Simulation summary

Q: What does DFT-LDA give for NpC6 [P4/mmm] (remark: not the ground state)?
A: The volume per atom is 9 A^3/atom.

Task: estimate the r²SCAN+D3(BJ) result for In2GaSe2S [P3m1] (+1.2% shear strain between [1-100] and [0001]).
Answer: me* 0.14 m_0

Q: What does r²SCAN+rVV10 give for MoSeTe [Cm] ((100)-plane biaxial strain: -1.5%)?
A: The volume per atom is 23 A^3/atom.

Task: estimate the r2SCAN meta-GGA result for MgCu7S5Se3 [P3m1].
Answer: ΔHf -0.4 eV atom⁻¹